First-principles data

Compound & Space group & System & Functional & Result \\
\hline
Ca$_{2}$Pd$_{6}$Sb & C2/m & - & DFT (r2SCAN) & E$_{f}$ -0.64 eV atom⁻¹ \\
α-SnS & Pnma & substitutional Re on the Sn site, 1 in 16 & r2SCAN+rVV10 & total spin moment m$_{s}$ of the cell 1.014 Bohr magnetons; largest atomic spin magnetic moment 0.706 Bohr magnetons \\
Hf2TaSe6 & R-3 & sheet, 4 layers & HSEsol & work function Φ 5.02 eV \\
Y$_{2}$Al(001) surface & Pnma & 14.1 Å film & optB88-vdW & work function Φ 2.97 eV \\
SmRhSi$_{3}$ & I4mm & - & DFT (PBEsol) & DOS near E$_{F}$ (about ±0.4 eV) 1.681 states/eV per atom; spin polarization near E$_{F}$ 82.20 % \\
CdHgS$_{2}$(11-20) surface & R3m & 6.2 Å film & DFT (r2SCAN) & ionization potential (IP) 5.93 eV \\
Nb3AuN & R-3m & Al substituting for Au, 1 in 7 & DFT (PBEsol) & DOS near E$_{F}$ (about ±0.4 eV) 0.771 states/eV per atom \\
MoSn$_{5}$(100) surface & I4/mcm & 3.6 Å film & HSEsol & DOS near E$_{F}$ (about ±0.2 eV) 0.645 states/eV per atom \\